DFT results

WC run on ordered Mo0.5W0.5Rh2 [P-1] (remark: doubtful: it includes the strain energy of another functional's geometry) finished: ΔE_mix vs. Cmcm MoRh2 and Cmcm WRh2 = -0.899 meV atom⁻¹